formula & case & functional & remark & result \\
\hline
F on O's site in amorphous In-Ga-Zn oxide (In:Ga:Zn = 2:1:1) & at an O site originally bonded to Zn at 1.91 Å, Zn at 1.95 Å, In at 2.13 Å, In at 2.14 Å, Fermi level at the conduction band minimum, against ½F2 and ½O2 & DD-PBE0 & a learned potential made the glass; not checked against measurements; one site in one model; may include the glass's own relaxation; includes a lasting rearrangement of the glass & E_f (q = -1) 0.30 eV \\
CH3CH2CH2CH on (010)-oriented ScSi with a mixed Sc/Si terminating layer (crystal axes chosen so that c < a < b) & - & RPBE//rev-vdW-DF2 & the same calculation in rev-vdW-DF2 missed its lab check; the program warned about an electronic state & E_f (vs. CH4(g), H2(g)) 4.23 eV \\